Calculated properties

According to DFT-HSE06, HfIrSi2 (Pmn21) has a lowest optical phonon at the zone centre (negative if imaginary) of 76.85 cm⁻¹.